Calculated properties

According to DFT-r2SCAN, WTaTiC3 (P-6) has a mean atomic volume of 11 Å³ per atom.
According to PET-OMAD-S (machine-learned potential), AsBr3CdCl3Rb (P1) has a lowest optical-branch frequency at the BZ center (negative for an imaginary mode) of 28.12 cm⁻¹.
At the DFT-r2SCAN level, Heusler Co2MnSn (-1.5% uniaxial strain parallel to [110]) shows a mass density of 9.248 g/cm³, an average nearest-neighbour interatomic distance of 2.557 Å, a smallest first-neighbour distance of cobalt of 2.556 Å, a largest Co–ligand distance in the first coordination shell of 2.587 Å and a mean lateral strain ε_lat of 0.419 %.
At the DFT-PBEsol level, GaAlAs2 (R3m) (on the lattice of GaAlP2) (remark: doubtful: the gap is so narrow that the bands may be crossed or inverted) shows a calculated direct band gap of 0.717 eV.
According to DFT-PBEsol, GeMn4Pd4 (I4/mmm) (remark: not the ground state) has a bulk modulus B0 of 144 GPa.
At the DFT-HSE06 level, BRh6Sc2 (Fm-3m) shows a Poisson's ratio (Voigt–Reuss–Hill average) of 0.293, a polycrystalline longitudinal sound velocity of 6.135 km s⁻¹, an isotropic aggregate VS of 3.322 km s⁻¹ and a ΘD (elastic) of 459.2 K.
According to DFT-PBEsol, Al (Fm-3m) (+3.38% shear strain between [001] and [110]) has a total EPC strength λ of 0.413 and a mean free path le of conduction electrons at room temperature of 22.68 nm. When unstrained Al (Fm-3m) is measured, the electron–phonon coupling constant is 0.38 (by McMillan's formula).
At the DFT (LDA) level, Al3CoMn2 (P4/mmm) shows a magnetization M of 0.8 Bohr magnetons per atom.
At the vdW-DF3-opt1 level, HfIrCu (Cmcm) (-0.8% biaxial strain in the (010) plane) shows a density of states within about 0.2 eV of the Fermi energy of 0.543 states/eV per atom, an energy difference ΔE with respect to the unstrained lattice of 2.180 meV per atom and an average in-plane stress (tensile positive) of -2.327 GPa.
According to DFT-r2SCAN, NbRhNi (P63/mmc) has an E_f of -0.4 eV/atom.
According to HISS, CoPtSi4 (P4/mmm) has a calculated band gap of 0.0 eV.
According to optB88-vdW, AgPd5S (P4/mmm) (remark: doubtful) has a density of states within about 0.2 eV of the Fermi energy of 0.582 states/eV per atom.